Simulation summary

Task: estimate the ωB97M-V//r2SCAN+rVV10 with a CCSD(T) cluster correction result for the reaction OH* + CF3COOH → O2CCF3* + H2O (surface group's replacement) on SiO2(101) surface (α-cristobalite) bearing 4.9 OH/nm² as single silanols (1.63 nm² cell) (remark: not checked against measurements; a higher saddle may lie on the way; the saddle covers only a later part of the step; the saddle covers only part of the step).
Answer: reverse barrier from the adsorbed products 0.70 eV

Q: What does RPBE//r2SCAN+rVV10 give for the etch step (*N)2(*NH)Si(NH2) + HF(g) → (*N)(*NH)SiF(NH2) + *NH (HF breaking the Si-N back bond (to *N), with a neighbouring group of the surface as the proton's relay) on β-Si3N4(0001) with 6.0 × 10^14 cm⁻² NH2 and 6.0 × 10^14 cm⁻² NH (1.50 nm² cell) (remark: r2SCAN+rVV10 missed its lab check on barriers)?
A: The reverse activation barrier, E_a,rev is 1.54 eV.

Task: estimate the RPBE//r2SCAN+rVV10 result for the etch step (*Si)Si(OH)3 + H2O(g) → *SiH + Si(OH)4(g) (H2O breaking the last Si-Si back bond; once the site has reacted with 2 H2O) on Si(110) with a monolayer of H (one on each outermost Si atom) (1.25 nm² cell) (remark: r2SCAN+rVV10 missed its lab check on barriers; may include the relief of strain in an etched pit).
Answer: reverse barrier from the adsorbed products 4.21 eV

Q: What does RPBE//r2SCAN+rVV10 give for the reaction WF6 → WF5* + F* (dissociative adsorption) on uncovered AlN(10-10) surface (0.93 nm² cell) (remark: r2SCAN+rVV10 missed its lab check on barriers; a lower path may exist; other bonds change too)?
A: The barrier for the reverse reaction is 2.78 eV.